bare Ti(0001), surface Ti atom (bonded to 9 Ti, and to Cl and Hf of the adsorbate; 0.1 Å above the adsorbate-free surface's top heavy atom; one of 4 alike) beside reacted HfCl4 (split into Cl2Hf (on Ti) and 2 × Cl (on Ti)), coverage 0.84 per nm² by r2SCAN+rVV10 (remark: other products may be lower) => minimum bond distance r$_{min}$(Ti–Ti) 2.72 Å, longest Ti–Ti bond length 3.11 Å, Ti(surface)-Cl(adsorbate) bond distance 2.49 Å, Ti(surface)-Hf(adsorbate) bond distance 3.29 Å